PET-OMat-S (machine-learned potential) run on ordered Mg0.5Zn0.5Te in P-4m2 finished: energy of mixing from MgTe and ZnTe in the F-43m structure = 14.36 meV/atom